{"compound": "SrB4O7 (strontium tetraborate)", "space_group": "Pmn21", "experimental value": "formation enthalpy -3332.6 kJ/mol (orthorhombic, 298 K)", "method": "HSE", "E_form [eV/atom]": -2.7}
{"compound": "Ag2PbCdTe3S", "space_group": "Cm", "system": "(22-1) face", "method": "r²SCAN+rVV10", "surface formation energy [J/m2]": 0.4}
{"compound": "AgCuCdGeSe4", "space_group": "I-4", "system": "temperature: 300", "method": "HSE", "c-axis lattice thermal conductivity at room temperature from the Boltzmann transport equation with HSE06 [W/mK]": 1.48}
{"compound": "scandium hafnium nitride ScHf5N6", "space_group": "C2/m", "method": "r²SCAN", "magnetic moment [μ_B/atom]": 0.0}
{"compound": "beta′-NbRu", "method": "r²SCAN, from the Fermi surface", "mean intraband plasma frequency [eV]": 6.58}
{"compound": "cadmium zinc telluride CdZn3Te4", "space_group": "P-43m", "system": "(310) face", "method": "r²SCAN", "remark": "perhaps lowered by a distortion", "surface formation energy [J/m2]": 0.4}
{"compound": "bismuth tantalum oxide Bi6TaO12", "space_group": "R-3", "method": "r²SCAN", "modulus of elasticity in shear [GPa]": 31, "Young's modulus [GPa]": 81}
{"compound": "gadolinium tantalum silicide GdTaSi", "space_group": "P4/nmm", "method": "r²SCAN", "highest magnetic moment on any atom [Bohr magnetons]": 7.27, "magnetization [T]": 1.42, "unsigned degree of spin polarisation at EF [%]": 36, "magnetic energy difference ΔE = E_other − EFM (lowest-energy other order) [meV per magnetic atom]": 19}
{"compound": "NdPtGe", "space_group": "I41md", "method": "r²SCAN", "remark": "4f moments left out", "magnetic moment [μ_B/atom]": 0.0}
{"compound": "In5SnSb3Te", "space_group": "P1", "method": "HSE", "calculated min. direct gap [eV]": 0.17}
{"compound": "intermetallic HfTa3Ga2", "space_group": "P-6m2", "method": "r²SCAN", "incompressibility [GPa]": 175}
{"compound": "FeSi-type RuGe", "method": "r²SCAN", "average volume per atom [Å³/atom]": 14}
{"compound": "Hf3AlN", "space_group": "Cmcm", "experimental value": "Hf3AlN (phase not stated): bulk modulus 149 GPa (ceramic)", "method": "r²SCAN", "incompressibility [GPa]": 163}
{"compound": "bismuth zirconium ruthenium oxide BiZrRuO6", "space_group": "P312", "method": "HSE", "calculated band gap [eV]": 1.5}
{"compound": "zirconium tin telluride ZrSnTe4", "space_group": "P2/m", "method": "r²SCAN", "average volume per atom [Å³/atom]": 34}
{"compound": "Na6Ge2S7", "space_group": "C2/c", "method": "HSE06 with spin-orbit coupling where it matters, at 300 K", "HSE06 density-of-states hole mass mdh [m₀]": 8.16}
{"compound": "TaMo", "space_group": "Pm-3m", "method": "r²SCAN", "r2SCAN full-QHA average linear CTE at room temperature [10⁻⁶/K]": 6.0, "proportion of the positive part of the thermal expansion coefficient α at room temperature cancelled by phonons with Grüneisen parameter γ < 0, from the r2SCAN functional [%]": 0.00}
{"compound": "barium zinc chloride BaZnCl4", "space_group": "Pbcn", "method": "HSE", "calculated min. direct gap [eV]": 6.22}
{"compound": "Ag2CdZn", "space_group": "P4/mmm", "method": "r²SCAN", "E_form [eV/atom]": -0.1}
{"compound": "barium lanthanum palladium oxide BaLa2PdO5", "space_group": "P4/mbm", "system": "(110) face", "method": "r²SCAN", "surface formation energy [J/m2]": 1.3}
{"compound": "rubidium gold sulfide RbAuS", "space_group": "Cmcm", "method": "HSE", "calculated min. direct gap [eV]": 3.15}
{"compound": "barium arsenide Ba4As3", "space_group": "I-43d", "method": "r²SCAN+rVV10", "incompressibility [GPa]": 35}
{"compound": "Mg3V2O8 (magnesium orthovanadate)", "space_group": "Cmce", "method": "Boltzmann equation in r²SCAN", "ratio of coherence conductivity κc to total lattice thermal conductivity κL at room temperature (BTE with the r2SCAN functional) [%]": 6.00, "lattice thermal conductivity anisotropy ratio κ_max/κ_min at room temperature (BTE, r2SCAN)": 1.22, "lattice thermal conductivity along the least conductive direction at room temperature (BTE, r2SCAN) [W/mK]": 8.65, "average frequency-normalised phonon linewidth at room temperature (Boltzmann transport, r2SCAN) [%]": 1.40, "average κL at room temperature (BTE, r2SCAN) [W/mK]": 9.50}
{"compound": "intermetallic Ca2TlPb5", "space_group": "Pbam", "method": "r²SCAN+rVV10", "modulus of elasticity in shear [GPa]": 17, "Young's modulus [GPa]": 45}